First-principles data

1. Cd7Sn3 [No. 12]: AM05 N(E) within ~0.2 eV of E_F 0.365 states/eV per atom
2. La2CuSi3 [No. 187], fixed La2AgSi3 cell: r²SCAN mean nearest-neighbour distance 2.724 Å, mean distance between the copper site and the 3 closest atoms 2.460 Å
3. LiHTe [P21/m]: GGA-PBEsol mean distance between the lithium site and the 10 closest atoms 2.998 Å
4. VRuIrPt [Pmmm], on the lattice of VFeIrPt: r2SCAN-L N(E) within ~0.2 eV of E_F 0.611 states/eV per atom, average electron speed at the Fermi level 4.492 10⁵ m/s